With DFT (r2SCAN), we obtain for monoclinic Sr8IrIn2 (C2/m, No. 12) a number of 5d electrons per iridium atom in filled states of 8.8, an Ir 5d-band center vs. EF (occupied states) of -1.67 eV, a number of 5s electrons per indium atom in filled states of 1.7, an In 5s-band center vs. EF (occupied states) of -5.05 eV, a number of 5p electrons per indium atom in filled states of 3.7 and an In 5p-band center vs. EF (occupied states) of -0.91 eV.

With DFT (r2SCAN), we obtain for HfZrC (C2/m) a number of 5d electrons per hafnium atom in filled states of 2.9, a Hf 5d-band center vs. EF (occupied states) of -2.42 eV, a number of 4d electrons per zirconium atom in filled states of 2.9, a Zr 4d-band center vs. EF (occupied states) of -2.36 eV, a number of 2p electrons per carbon atom in filled states of 3.3 and a C 2p-band center vs. EF (occupied states) of -3.55 eV.

With DFT (r2SCAN), we obtain for ScGaSi (C2/m) a number of 3d electrons per scandium atom in filled states of 2.0, a Sc 3d-band center vs. EF (occupied states) of -2.20 eV, a number of 4s electrons per gallium atom in filled states of 1.1, a Ga 4s-band center vs. EF (occupied states) of -7.45 eV, a number of 4p electrons per gallium atom in filled states of 2.3 and a Ga 4p-band center vs. EF (occupied states) of -4.28 eV.

With DFT (r2SCAN), we obtain for monoclinic CoRhTe4 (P21/c, No. 14) a number of 5p electrons per tellurium atom in filled states of 4.1 and a Te 5p-band center vs. EF (occupied states) of -4.05 eV.

Calculations on KNiAsO4 (R-3) with r²SCAN+U yield a number of 3p electrons per potassium atom in filled states of 6.0, a band center ε_3p − E_VBM of occupied K states of -11.65 eV, a number of 3d electrons per nickel atom in filled states of 8.2, a band center ε_3d − E_VBM of occupied Ni states of -2.20 eV, a number of 4s electrons per arsenic atom in filled states of 0.5 and a band center ε_4s − E_VBM of occupied As states of -8.65 eV.

Calculations on rhombohedral La4Ga3 (R-3, No. 148) with DFT (r2SCAN) yield a number of 5d electrons per lanthanum atom in filled states of 2.2, a La 5d-band center vs. EF (occupied states) of -1.65 eV, a number of 4f electrons per lanthanum atom in filled states of 0.2, a La 4f-band center vs. EF (occupied states) of -0.83 eV, a number of 4s electrons per gallium atom in filled states of 1.2 and a Ga 4s-band center vs. EF (occupied states) of -5.76 eV.

Calculations on rhombohedral FrRb2Ag3As2 (R-3m, No. 166) with r²SCAN+rVV10 yield a number of 4p electrons per arsenic atom in filled states of 4.4 and a band center ε_4p − E_VBM of occupied As states of -1.23 eV.

Calculations on rhombohedral AgBiIn4Se8 (R3m, No. 160) with r²SCAN+rVV10 yield a number of 4d electrons per silver atom in filled states of 9.8, an Ag 4d-band center vs. EF (occupied states) of -3.27 eV, a number of 6s electrons per bismuth atom in filled states of 2.0, a Bi 6s-band center vs. EF (occupied states) of -9.87 eV, a number of 6p electrons per bismuth atom in filled states of 2.3 and a number of 5s electrons per indium atom in filled states of 1.0.

With DFT (r2SCAN), we obtain for hexagonal BaCaPd4In2 (P-6m2, No. 187) a number of 5p electrons per barium atom in filled states of 6.0, a Ba 5p-band center vs. EF (occupied states) of -13.82 eV, a number of 4d electrons per palladium atom in filled states of 9.5, a Pd 4d-band center vs. EF (occupied states) of -2.87 eV, a number of 5s electrons per indium atom in filled states of 1.4 and an In 5s-band center vs. EF (occupied states) of -5.83 eV.

With DFT (r2SCAN), we obtain for triclinic CsK2B4PO10 (P-1, No. 2) a number of 5p electrons per cesium atom in filled states of 5.9, a band center ε_5p − E_VBM of occupied Cs states of -6.42 eV, a number of 3p electrons per potassium atom in filled states of 6.0, a band center ε_3p − E_VBM of occupied K states of -11.32 eV, a number of 2p electrons per boron atom in filled states of 1.1 and a band center ε_2p − E_VBM of occupied B states of -5.38 eV.

Calculations on monoclinic PoCl (C2/m, No. 12) with r²SCAN+rVV10 yield a number of 6p electrons per polonium atom in filled states of 3.5, a band center ε_6p − E_VBM of occupied Po states of -2.92 eV, a number of 3p electrons per chlorine atom in filled states of 5.5 and a band center ε_3p − E_VBM of occupied Cl states of -2.41 eV.

Calculations on monoclinic Tl3UGe2Se6 (C2/m, No. 12) with r²SCAN+rVV10 yield a number of 6s electrons per thallium atom in filled states of 1.9, a band center ε_6s − E_VBM of occupied Tl states of -4.47 eV, a number of 6p electrons per thallium atom in filled states of 1.0, a number of 6d electrons per uranium atom in filled states of 2.7, a number of 5f electrons per uranium atom in filled states of 2.8 and a band center ε_5f − E_VBM of occupied U states of -0.77 eV.

Calculations on monoclinic RbCuCrTe2S (P21/m, No. 11) with r²SCAN+rVV10 yield a number of 4p electrons per rubidium atom in filled states of 6.0, a Rb 4p-band center vs. EF (occupied states) of -11.45 eV, a number of 3d electrons per copper atom in filled states of 9.8, a Cu 3d-band center vs. EF (occupied states) of -2.54 eV, a number of 3d electrons per chromium atom in filled states of 4.8 and a Cr 3d-band center vs. EF (occupied states) of -2.11 eV.

Calculations on monoclinic KBBr3 (P21/c, No. 14) with r²SCAN+rVV10 yield a number of 3p electrons per potassium atom in filled states of 6.0, a band center ε_3p − E_VBM of occupied K states of -12.27 eV, a number of 2p electrons per boron atom in filled states of 2.2, a number of 4p electrons per bromine atom in filled states of 5.3 and a band center ε_4p − E_VBM of occupied Br states of -1.81 eV.

Calculations on Hf3Ni2Pd2As4 (Pm) with DFT (r2SCAN) yield a number of 4s electrons per arsenic atom in filled states of 1.5, an As 4s-band center vs. EF (occupied states) of -12.31 eV, a number of 4p electrons per arsenic atom in filled states of 3.8 and an As 4p-band center vs. EF (occupied states) of -4.46 eV.

Calculations on monoclinic LiBiIn2Cl6 (P21/c, No. 14) with r²SCAN+rVV10 yield a number of 6s electrons per bismuth atom in filled states of 2.0, a band center ε_6s − E_VBM of occupied Bi states of -9.58 eV, a number of 6p electrons per bismuth atom in filled states of 1.8, a number of 5s electrons per indium atom in filled states of 2.0, a band center ε_5s − E_VBM of occupied In states of -1.80 eV and a number of 5p electrons per indium atom in filled states of 0.7.

With DFT (r2SCAN), we obtain for Pb2SnF8 (C2/m) a number of 5p electrons per tin atom in filled states of 0.7, a band center ε_5p − E_VBM of occupied Sn states of -4.35 eV, a number of 2p electrons per fluorine atom in filled states of 5.6 and a band center ε_2p − E_VBM of occupied F states of -2.73 eV.

Calculations on ZrCuSiAs-type LaMnAsO (P4/nmm) with DFT (r2SCAN) yield a number of 5d electrons per lanthanum atom in filled states of 1.3, a band center ε_5d − E_VBM of occupied La states of -3.93 eV, a number of 4f electrons per lanthanum atom in filled states of 0.2, a band center ε_4f − E_VBM of occupied La states of -3.06 eV, a number of 3d electrons per manganese atom in filled states of 5.5 and a band center ε_3d − E_VBM of occupied Mn states of -2.98 eV.

Calculations on Fr2Pd3NpS6 (Fmmm) with r²SCAN+rVV10 yield a number of 4d electrons per palladium atom in filled states of 8.8, a band center ε_4d − E_VBM of occupied Pd states of -2.48 eV, a number of 6d electrons per neptunium atom in filled states of 2.5, a number of 5f electrons per neptunium atom in filled states of 3.9, a band center ε_5f − E_VBM of occupied Np states of -0.65 eV and a number of 3p electrons per sulfur atom in filled states of 4.6.

With r²SCAN+rVV10, we obtain for orthorhombic YAuSnTe3 (Pnma, No. 62) a number of 5s electrons per tellurium atom in filled states of 1.8, a band center ε_5s − E_VBM of occupied Te states of -11.34 eV, a number of 5p electrons per tellurium atom in filled states of 4.5 and a band center ε_5p − E_VBM of occupied Te states of -2.74 eV.

With DFT (r2SCAN), we obtain for monoclinic Sr5Zn2Ga5 (C2/m, No. 12) a number of 3d electrons per zinc atom in filled states of 10, a Zn 3d-band center vs. EF (occupied states) of -7.27 eV, a number of 4s electrons per gallium atom in filled states of 1.6, a Ga 4s-band center vs. EF (occupied states) of -5.78 eV, a number of 4p electrons per gallium atom in filled states of 2.9 and a Ga 4p-band center vs. EF (occupied states) of -1.31 eV.

With DFT (r2SCAN), we obtain for BaSrPuO6 (P312) a number of 2p electrons per oxygen atom in filled states of 4.7 and a band center ε_2p − E_VBM of occupied O states of -1.82 eV.

With DFT (r2SCAN), we obtain for monoclinic ScPt6Cu5 (P2/m, No. 10) a number of 3d electrons per scandium atom in filled states of 1.9, a Sc 3d-band center vs. EF (occupied states) of -3.17 eV, a number of 5d electrons per platinum atom in filled states of 9.1, a Pt 5d-band center vs. EF (occupied states) of -3.14 eV, a number of 3d electrons per copper atom in filled states of 9.7 and a Cu 3d-band center vs. EF (occupied states) of -2.39 eV.

With DFT (r2SCAN), we obtain for tetragonal Sc5Pd2As (I4/mcm, No. 140) a number of 4p electrons per arsenic atom in filled states of 4.1 and an As 4p-band center vs. EF (occupied states) of -3.55 eV.

With r²SCAN+rVV10, we obtain for PuHCl5 (C2/c) a number of 6d electrons per plutonium atom in filled states of 2.1, a number of 5f electrons per plutonium atom in filled states of 5.0, a band center ε_5f − E_VBM of occupied Pu states of -1.07 eV, a number of 1s electrons per hydrogen atom in filled states of 0.5, a band center ε_1s − E_VBM of occupied H states of -5.73 eV and a number of 3p electrons per chlorine atom in filled states of 5.2.

With r²SCAN+U, we obtain for orthorhombic KNiAsO4·H2O (Pmn21, No. 31) a number of 3p electrons per potassium atom in filled states of 6.0, a band center ε_3p − E_VBM of occupied K states of -11.55 eV, a number of 3d electrons per nickel atom in filled states of 8.2, a band center ε_3d − E_VBM of occupied Ni states of -2.21 eV, a number of 1s electrons per hydrogen atom in filled states of 0.4 and a band center ε_1s − E_VBM of occupied H states of -7.49 eV.

With DFT (r2SCAN), we obtain for LaYS2 (R-3m) a number of 5d electrons per lanthanum atom in filled states of 2.2, a number of 4f electrons per lanthanum atom in filled states of 0.2, a La 4f-band center vs. EF (occupied states) of -2.39 eV, a number of 4d electrons per yttrium atom in filled states of 2.0, a number of 3p electrons per sulfur atom in filled states of 4.6 and a S 3p-band center vs. EF (occupied states) of -5.06 eV.

With DFT (r2SCAN), we obtain for tetragonal Ho11In6Si4 (I4/mmm, No. 139) a number of 3p electrons per silicon atom in filled states of 3.2 and a Si 3p-band center vs. EF (occupied states) of -1.99 eV.

Calculations on hexagonal Y3RuGa3Sn2 (P-62m, No. 189) with DFT (r2SCAN) yield a number of 4d electrons per yttrium atom in filled states of 2.0, an Y 4d-band center vs. EF (occupied states) of -2.30 eV, a number of 4d electrons per ruthenium atom in filled states of 7.4, a Ru 4d-band center vs. EF (occupied states) of -1.85 eV, a number of 4s electrons per gallium atom in filled states of 1.1 and a Ga 4s-band center vs. EF (occupied states) of -6.54 eV.

With DFT (r2SCAN), we obtain for orthorhombic Y3BiO7 (Cmcm, No. 63) a number of 4d electrons per yttrium atom in filled states of 1.1, a band center ε_4d − E_VBM of occupied Y states of -2.43 eV, a number of 6s electrons per bismuth atom in filled states of 0.9, a band center ε_6s − E_VBM of occupied Bi states of -9.05 eV, a number of 6p electrons per bismuth atom in filled states of 1.1 and a band center ε_6p − E_VBM of occupied Bi states of -4.48 eV.

With r²SCAN+rVV10, we obtain for orthorhombic BaSm2S4 (Pnma, No. 62) a number of 5p electrons per barium atom in filled states of 6.0, a band center ε_5p − E_VBM of occupied Ba states of -11.95 eV, a number of 5d electrons per samarium atom in filled states of 1.8, a number of 3p electrons per sulfur atom in filled states of 4.9 and a band center ε_3p − E_VBM of occupied S states of -1.63 eV.

Calculations on orthorhombic Zr6Co2Sn (Immm, No. 71) with DFT (r2SCAN) yield a number of 4d electrons per zirconium atom in filled states of 3.1, a Zr 4d-band center vs. EF (occupied states) of -1.75 eV, a number of 3d electrons per cobalt atom in filled states of 7.8, a Co 3d-band center vs. EF (occupied states) of -2.15 eV, a number of 5s electrons per tin atom in filled states of 1.3 and a Sn 5s-band center vs. EF (occupied states) of -8.24 eV.